Calculated properties

Sr₂SnO₂S₂ in C2/m, no. 12, 600 K; r²SCAN; κ_ph 1.8 W m-1 K-1; monoisotopic lattice thermal conductivity 1.9 W m-1 K-1; lattice thermal conductivity including grain-boundary scattering (100 nm grains) 1.5 W m-1 K-1; lattice thermal diffusivity α_L 0.92 mm²/s; C_V/V 2.00 MJ/(m³ K); heat-capacity-weighted anharmonic linewidth-to-frequency ratio in percent 6.7
NbV₃O₈ in Cm, no. 8, 600 K; r²SCAN+U; κ_lat (a axis) 2.8 W m-1 K-1; lattice contribution to the b-axis thermal conductivity 4.3 W m-1 K-1; κ_ph ∥ c 2.9 W m-1 K-1